Calculated properties

weberite-type Y3TaO7 [C222_1, orthorhombic], temperature: 1600 by PET-MAD, by classical dynamics at 300 K -> linear thermal expansion at 300 K in dynamics under a universal potential 10.0 10⁻⁶/K
C2/m Ni3Sn4(001) on Fm-3m CrN(100) by r2SCAN+rVV10 with HSE06 band edges (remark: this method failed a lab check: a barrier's change between two metals on one substrate) -> electron barrier 0.313 eV, hole barrier 1.31 eV
SnO on HfS3 by r2SCAN+rVV10 with HSE06 band edges -> electron barrier from the lower sheet into the upper 2.44 eV
NaNi4Zn8 (100) surface [I4/mmm, tetragonal], spin polarisation off by r²SCAN -> surface energy 1.23 J/m²
Nb3Al2C [P4_132, cubic] by r²SCAN -> net magnetic moment 0.00 μB per atom
Li2SiS3 [Cmc2_1, orthorhombic] by HSE06 -> calculated least direct gap 4.35 eV
MgTe(11-20) covered by ZrMo2(100) by r2SCAN+rVV10 -> shortest distance across 2.77 Å, interface dipole -0.415 eV
film of Zr on ZnSe(001) by r2SCAN with HSE06 band edges (remark: this method failed a lab check: a barrier's change between two contacts on one III–V crystal; this method failed a lab check: a barrier's change between two nitrides or other such compounds on Si or Ge) -> electron barrier 1.22 eV, hole barrier 1.07 eV
Cmc21 Rb2S3(010) on P4/nmm WO3(001) by r2SCAN+rVV10 -> work of separation 0.603 J/m², shortest distance across 2.83 Å, interface dipole -3.72 eV
Ca5Hg3 [I4/mcm, tetragonal] by r²SCAN -> formation energy -0.48 eV per atom [experimental value: formation enthalpy = -360 kJ/mol (298 K, Knudsen effusion mass spectrometry)]
Os3Mo electrode on amorphous HfO2 by r²SCAN (remark: a learned potential made the glass) -> work function of the parted electrode 4.44 eV, unrelaxed work of separation 2.59 J/m²
CaIn2P2(0001) covered by BaTe(100) by r2SCAN+rVV10 with HSE06 band edges -> valence offset (film less substrate) -1.39 eV, conduction offset (film less substrate) -0.484 eV
2D heterostructure BiOCl/PtSeTe by HSE06 with r2SCAN's spin-orbit shift -> calculated lower sheet's gap 1.13 eV, calculated upper sheet's gap 3.51 eV
CuSe2(101) on top of tetragonal GeO2(100) by r2SCAN+rVV10 with HSE06 band edges (remark: this method failed a lab check: a barrier's change between two metals on one substrate) -> electron barrier 0.0214 eV, hole barrier 3.73 eV
cubic NbN(100) covered by PrCd(100) by r2SCAN+rVV10 -> work of separation 1.90 J/m², shortest distance across 2.50 Å, contact potential -0.295 eV
P2/c LuTaO4(11-1) on Immm Rb2PtS2(011) by r2SCAN+rVV10 -> work of separation 0.590 J/m², shortest distance across 2.81 Å, interface dipole 1.59 eV
Hf5Te4(110) covered by Nb(100) by r2SCAN+rVV10 -> work of separation 2.12 J/m², shortest distance across 2.72 Å, contact potential 0.107 eV
Ca2CdAs2 [Cm, monoclinic] by HSE06 with spin-orbit coupling where it matters, averaged at 300 K, over all directions -> mean hole mass in HSE06 0.40 mₑ
MoSSe on Mo0.75W0.25Se2 by HSE06 with r2SCAN's spin-orbit shift -> calculated lower sheet's gap 1.78 eV, calculated upper sheet's gap 1.94 eV
CoSi2(110) on top of SrTiO3(110) by r2SCAN+rVV10 with HSE06 band edges (remark: this method failed a lab check: a barrier's change between two metals on one substrate) -> electron barrier 0.181 eV, hole barrier 3.15 eV
rhombohedral Al2O3(0001) covered by AlInP2(100) [zincblende (110)] by r2SCAN+rVV10 with HSE06 band edges -> valence offset (film less substrate) 3.12 eV, conduction offset (film less substrate) -2.88 eV
P63/mmc YCuO2(11-22) on Pm-3m BaSnO3(110), fit 3 by r2SCAN+rVV10 with HSE06 band edges -> valence offset (film less substrate) 2.00 eV, conduction offset (film less substrate) 3.34 eV
Fm-3m Ag(110) on Pnma LaInO3(100) by r2SCAN+rVV10 -> shortest distance across 2.21 Å, interface dipole 0.0606 eV
Rb2SnCl6(111) covered by Ag(100), lattice match 4 by r2SCAN+rVV10 -> shortest distance across 2.57 Å, interface dipole 0.0188 eV